r2SCAN+rVV10 gives anti-Ruddlesden–Popper Ba4As2O a ρ of 5.23 g/cm³, an energy above the convex hull of competing phases of -26 meV per atom and a cohesion energy of 4.36 eV per atom.
r2SCAN predicts that ThOF (P4/nmm) has a ρ of 9.44 g/cm³, an energy above the convex hull of competing phases of 216 meV per atom and a cohesion energy of 6.95 eV per atom.
r2SCAN+rVV10 predicts that CrOF (Pmmn, #59) has a ρ of 4.51 g/cm³ and a cohesion energy of 5.22 eV per atom.
r2SCAN predicts that Mg2NiRu3Sn2 (Pn-3m, #224) has a ρ of 8.83 g/cm³, an energy above the convex hull of competing phases of 5 meV per atom, a cohesion energy of 4.37 eV per atom and a DOS at the Fermi level of 0.51 per eV per atom.
PBE gives LaCo4Si2B2 (P-4, #81) a ρ of 6.47 g/cm³, an energy above the convex hull of competing phases of 192 meV per atom, a cohesion energy of 5.49 eV per atom and a DOS at the Fermi level of 0.49 per eV per atom.
r2SCAN gives HfV2Sn (Fm-3m, #225) a ρ of 9.28 g/cm³, an energy above the convex hull of competing phases of -96 meV per atom and a cohesion energy of 5.07 eV per atom.
PBE gives KCuMn2S3 (Fmmm) a ρ of 3.32 g/cm³, an energy above the convex hull of competing phases of -10 meV per atom and a cohesion energy of 3.81 eV per atom.
r2SCAN+rVV10 gives ThMnPO (P4/nmm) a ρ of 8.59 g/cm³, an energy above the convex hull of competing phases of -3 meV per atom, a cohesion energy of 6.30 eV per atom and a DOS at the Fermi level of 0.35 per eV per atom.
r2SCAN predicts that Lu4As2Te3 (Immm, #71) has a ρ of 8.05 g/cm³, an energy above the convex hull of competing phases of 47 meV per atom and a cohesion energy of 4.89 eV per atom.
r2SCAN gives USc2Zr2Pt5 (Cmcm, #63) a ρ of 12.54 g/cm³, an energy above the convex hull of competing phases of 27 meV per atom, a cohesion energy of 6.48 eV per atom and a DOS at the Fermi level of 0.71 per eV per atom.
r2SCAN predicts that MgS2 (Pnnm, #58) has a ρ of 2.52 g/cm³ and a cohesion energy of 3.61 eV per atom.
r2SCAN+U predicts that VReBr6 (P31m, #157) has a ρ of 4.83 g/cm³ and an energy above the convex hull of competing phases of 14 meV per atom.
r2SCAN+rVV10 gives Mg2Al2SbN5 (P1, #1) a ρ of 4.05 g/cm³, an energy above the convex hull of competing phases of 31 meV per atom and a cohesion energy of 4.79 eV per atom.
r2SCAN+rVV10 predicts that NaCrSn2S6 (P-31m) has a ρ of 3.59 g/cm³ and a cohesion energy of 3.86 eV per atom.
r2SCAN predicts that LiFe2N2 (Cc, #9) has a ρ of 4.56 g/cm³, an energy above the convex hull of competing phases of 115 meV per atom and a cohesion energy of 4.29 eV per atom.
r2SCAN gives BaBeSi2O6 (Cc, #9) a ρ of 2.79 g/cm³, an energy above the convex hull of competing phases of 116 meV per atom and a cohesion energy of 6.27 eV per atom.
r2SCAN predicts that Ca2Zn3SiP2 (P63/mmc, #194) has a ρ of 3.84 g/cm³, an energy above the convex hull of competing phases of 26 meV per atom and a cohesion energy of 3.22 eV per atom.
r2SCAN+rVV10 gives chabazite-type aluminium phosphate a ρ of 1.48 g/cm³, an energy above the convex hull of competing phases of 50 meV per atom and a cohesion energy of 5.95 eV per atom. In the lab, AlPO4 (berlinite, P3121) shows a density of 2.62 g/cm³ (298 K).
r2SCAN+rVV10 gives Cs2FeAuBr6 (I4/mmm) a ρ of 5.35 g/cm³, an energy above the convex hull of competing phases of 75 meV per atom and a cohesion energy of 3.05 eV per atom.
r2SCAN+U predicts that Sr3Co3Te2O12 (R3, #146) has a ρ of 5.98 g/cm³ and an energy above the convex hull of competing phases of 59 meV per atom.
PBE gives LiSr2Si3 (Fmmm) a ρ of 3.07 g/cm³, an energy above the convex hull of competing phases of -11 meV per atom, a cohesion energy of 3.53 eV per atom and a DOS at the Fermi level of 0.23 per eV per atom.
r2SCAN gives wurtsalt ZnZrN2 a ρ of 6.23 g/cm³ and an energy above the convex hull of competing phases of -57 meV per atom.
r2SCAN gives V3NiH8 (Pm-3m, #221) a ρ of 4.76 g/cm³, an energy above the convex hull of competing phases of 34 meV per atom, a cohesion energy of 3.29 eV per atom and a DOS at the Fermi level of 0.23 per eV per atom.
r2SCAN predicts that Th7Ir3 (P63mc) has a ρ of 13.19 g/cm³, an energy above the convex hull of competing phases of -50 meV per atom, a cohesion energy of 7.00 eV per atom and a DOS at the Fermi level of 1.06 per eV per atom.